Computed values

## ferroelectric orthorhombic hafnium oxide, scandium on the hafnium site complexed with fluorine on the oxygen site, charge +1, spin 1/2, on the O site with 3 Hf at a mean 2.10 Å, about C1 symmetry, nucleus: F with 1 Sc at 2.15 Å, 2 Hf at 2.24 to 2.26 Å and 1 O at 2.47 Å, part of the defect, 2.96 Å from the atom with the most spin
HSE06 results
remark: a lower, rearranged state exists; the electron may be partly the host's own; in a test radical the isotropic part was over 25% off the all-electron value
a_iso(¹⁹F): -2.35 MHz
¹⁹F axial hyperfine parameter (A∥ − a_iso)/2: 1.90 MHz

## hexagonal La2O3 [P-3m1], Al on La's site next to F on O's site, charge 0, spin 1/2, on the O site with 6 La at a mean 2.73 Å, about C1 symmetry, nucleus: F with 5 La at 2.56 to 2.91 Å and 1 O at 2.94 Å, part of the defect, 2.72 Å from the atom with the most spin
r2SCAN on HSE06 geometries results
remark: the cell is far too small for this state; in a test radical the isotropic part was over 25% off the all-electron value
a_iso(¹⁹F): 6.65 MHz
¹⁹F axial hyperfine parameter (A∥ − a_iso)/2: 0.49 MHz

## α-alumina [R3̄c, No. 167], gallium on the aluminum site complexed with fluorine on the oxygen site, charge 0, spin 1/2, about C1 symmetry, nucleus: F with 3 Al at 1.80 to 2.10 Å, part of the defect, 2.29 Å from the atom with the most spin
HSE06 results
remark: this charge is never the stable one; in a test radical the isotropic part was over 25% off the all-electron value
a_iso(¹⁹F): 1337 MHz
¹⁹F axial hyperfine parameter (A∥ − a_iso)/2: 104 MHz

## monoclinic IGZO [P2/m, No. 10], fluorine interstitial defect complexed with lithium on the zinc site, Ga and Zn ordered in rows, charge -1, spin 1/2, about C1 symmetry, nucleus: F with 1 Li at 1.80 Å, 1 Ga at 1.87 Å and 1 Zn at 2.13 Å, part of the defect, 2.19 Å from the atom with the most spin
r2SCAN on HSE06 geometries results
remark: in a test radical the isotropic part was over 25% off the all-electron value
a_iso(¹⁹F): 120 MHz
¹⁹F axial hyperfine parameter (A∥ − a_iso)/2: 153 MHz

## monoclinic zirconia [P2₁/c, No. 14], fluorine interstitial defect complexed with chlorine on the oxygen site, charge +1, spin 1/2, on the O site with 3 Zr at a mean 2.09 Å, about C1 symmetry, nucleus: F with 3 Zr at 2.19 to 2.50 Å, 1 O at 2.40 Å and 1 Cl at 2.49 Å, part of the defect, 3.96 Å from the atom with the most spin
HSE06 results
remark: this charge is never the stable one; in a test radical the isotropic part was over 25% off the all-electron value
a_iso(¹⁹F): 6.90 MHz
¹⁹F axial hyperfine parameter (A∥ − a_iso)/2: 11.5 MHz

## zinc blende Si₀.₅Ge₀.₅ [F4̄3m, No. 216], oxygen interstitial defect complexed with a fluorine interstitial defect, an ordered alloy, charge 0, spin 1/2, about Cs symmetry, nucleus: F with 1 Si at 1.69 Å, part of the defect, 4.48 Å from the atom with the most spin
HSE06 results
remark: this charge is never the stable one; sensitive to the k-mesh; in a test radical the isotropic part was over 25% off the all-electron value
a_iso(¹⁹F): 23.6 MHz
¹⁹F axial hyperfine parameter (A∥ − a_iso)/2: 17.9 MHz

## wurtzite GaN [P63mc], F on N's site next to Li on Ga's site, charge +1, spin 1/2, about Cs symmetry, nucleus: F with 1 Li at 2.07 Å and 3 Ga at 2.13 to 2.26 Å, part of the defect, 3.42 Å from the atom with the most spin
PBEsol on HSE06 geometries results
remark: in a test radical the isotropic part was over 25% off the all-electron value
a_iso(¹⁹F): -3.99 MHz
¹⁹F axial hyperfine parameter (A∥ − a_iso)/2: 3.36 MHz

## ordered Hf₀.₅Zr₀.₅O₂ [Pc, No. 7], titanium on the hafnium site complexed with fluorine on the oxygen site, polar orthorhombic phase, Hf and Zr in alternate (001) planes, charge +2, spin 1/2, on the O site with 1 Hf and 2 Zr at a mean 2.11 Å, about C1 symmetry, nucleus: F with 2 Zr at 2.11 to 2.24 Å and 1 Ti at 2.44 Å, part of the defect, 2.75 Å from the atom with the most spin
HSE06 results
remark: in a test radical the isotropic part was over 25% off the all-electron value
a_iso(¹⁹F): -9.86 MHz
¹⁹F axial hyperfine parameter (A∥ − a_iso)/2: 1.44 MHz

## 4H-silicon carbide [P6₃mc, No. 186], fluorine interstitial defect complexed with sulfur on the carbon site, 4H polytype, charge 0, spin 1/2, on the hexagonal site of C, about Cs symmetry, nucleus: F with 3 Si at 1.88 to 1.95 Å, part of the defect, 4.38 Å from the atom with the most spin
DD-PBE0 on HSE06 geometries results
remark: probably depends on the cell's size; a mean over unlike nuclei or directions
a_iso(¹⁹F): 3.36 MHz
¹⁹F axial hyperfine parameter (A∥ − a_iso)/2: 2.91 MHz
local spin population from Voronoi analysis: 0.004 electrons

## orthorhombic disilicon dinitride oxide [Cmc2₁, No. 36], fluorine on the oxygen site complexed with fluorine on the oxygen site, charge -1, spin 1/2, about Cs symmetry, nucleus: F with 2 Si at 1.89 to 1.92 Å, part of the defect, 1.89 Å from the atom with the most spin
HSE06 results
remark: this charge is never the stable one; in a test radical the isotropic part was over 25% off the all-electron value
a_iso(¹⁹F): 447 MHz
¹⁹F axial hyperfine parameter (A∥ − a_iso)/2: 155 MHz